{"compound": "a-SiO2 slab carrying 1.4 free OH per nm² of surface", "system": "etch step (*O)2Si(OH)2 + H2O(g) → (*O)Si(OH)3 + *OH (H2O breaking the Si-O back bond, with a neighbouring group of the surface as the proton's relay; once the site has reacted with 1 H2O), at the Si that starts bonded to O at 1.61, O at 1.63, O at 1.63 and O at 1.64 Å, whose 1.63 Å bond breaks, 1.45 nm² cell", "method": "r²SCAN+rVV10", "remark": "one patch of a glass that a learned potential made; one site of one small amorphous model; other bonds change too; the saddle covers only a later part of the step; the surface is metastable, as it has a lower form", "zero-point correction to the activation barrier (from the adsorbed state) [eV]": 0.01, "zero-point correction to the transition-state energy (relative to the separated reactants) [eV]": 0.12}